{"compound": "orthorhombic InTlI2", "space_group": "Amm2", "method": "HSE06+D3", "computed least direct gap [eV]": 1.86, "density [g/cm³]": 6.61, "energy above competing phases [meV/atom]": 2}
{"compound": "trigonal V2ZrO6F2", "space_group": "P-3m1", "method": "r2SCAN, of the electrons alone", "refractive index": 1.858, "birefringence": 0.299}
{"compound": "rhombohedral PbAg2SeI2", "space_group": "R3m", "method": "HSE06", "computed band gap [eV]": 1.21}
{"compound": "tetragonal GaLiGe2N4", "space_group": "I-4", "method": "r2SCAN+rVV10", "net magnetic moment [μB/atom]": 0.00}